First-principles data

Formula	Space group	Method	Total magnetic moment per atom [μB/atom]
monoclinic Na2O7P2Zn	#14	r²SCAN	0.00
monoclinic BaF8Sc2	#12	r²SCAN	0.00
La4Zn3O9	P21/c	r²SCAN	0.00
monoclinic Ga3La3Pt8	#12	r²SCAN+rVV10	0.00
hexagonal Al4Au6Ca	#187	r²SCAN	0.00
AuRuTe4	P2/m	r²SCAN	0.00
Y6MgSi2S14	P3	r²SCAN	0.00
PbBi6Te10	R-3m	r²SCAN+rVV10	0.00